Q: What does PBE give for HfSi2O6 (space group C222, No. 21) (under biaxial strain of -1.6% in the (100) plane)?
A: The lattice constant a is 5.323 Å, the lattice constant b is 9.785 Å, the lattice constant c is 5.950 Å, the density is 3.544 g/cm³, the mean distance to the nearest neighbour is 1.668 Å and the shortest distance from Hf to its first shell of neighbours is 1.946 Å.